Task: estimate the rev-vdW-DF2 with spin-orbit coupling result for a 3-layer MoS2 slab with the stacking sequence AbA-BaB-AbA (stacking sequence read from the bottom up, capital letters denote anions) (remark: not checked against measurements).
Answer: valence band maximum relative to the vacuum above (at Γ) -5.616 eV, share of the valence band maximum on layer 1 from the bottom 21 %, share of the valence band maximum on layer 2 from the bottom 59 %, share of the valence band maximum on layer 3 from the bottom 21 %, conduction band minimum relative to the vacuum above (at 0.53 of the way from Γ to K) -4.557 eV and share of the conduction band minimum on layer 1 from the bottom 23 %

Task: estimate the HSE06 on r2SCAN geometries result for an In atom (bonded to 5 O; 3.08 Å from the defect) at interstitial H (charge -1; as a hydroxyl; nearest metals Ga at 2.7 Å, Zn at 2.7 Å, In at 2.9 Å, In at 2.9 Å and In at 3.1 Å) in amorphous In-Ga-Zn oxide (In:Ga:Zn = 2:2:1) (remark: such values missed their lab check, which had only other elements; a learned potential made the glass; metals trap two of the electrons, and in HSE06 such forms are almost never as stable as charge +1).
Answer: quadrupole coupling C_Q of ¹¹⁵In 155 MHz

Q: What does rev-vdW-DF2 give for the band of the O-H stretch of hydrogen-bonded OH bonded to two Al (one mode per cell) at the reacting site after the step O-H* + SiCl4 → O-SiCl3* + HCl on hydroxylated α-Al2O3(0001), with 15.3 bridging OH per nm² (1.4 nm² cell) (remark: the product may have lower forms)?
A: The mean length of the stretching bonds is 0.971 Å.

Task: estimate the transition-state theory on HSE06-D3(BJ)//r2SCAN+rVV10 result for the reaction O-H* + Hf(MeCp)2Me(OMe) → O-Hf(MeCp)2Me* + MeOH (Hf(MeCp)2Me(OMe) = methoxo(methyl)bis(methylcyclopentadienyl)hafnium) at a full inhibitor layer of bis(dimethylamino)dimethylsilane (bound by SiMe2(NMe2)2 + H* → SiC4H12N* + C2H7N; 2.1 per nm²), less one molecule per cell, on amorphous SiO2 surface bearing 4.1 OH groups per nm² (at a gas pressure of 10 Pa, in a 1.45 nm² simulation cell) (remark: not checked against measurements; one patch of a glass that a learned potential made; the reference layer relaxed to a lower form; the slab has a lower form; with estimated vibrations).
Answer: Arrhenius activation energy of the reaction from the adsorbed state (250 °C) 0.73 eV, log10 of the rate constant of the reaction from the adsorbed state in s⁻¹ (250 °C) 4.1, log10 of the reverse rate constant in s⁻¹ (250 °C) 11.6 and log10 of the reaction probability per collision (250 °C) -5.8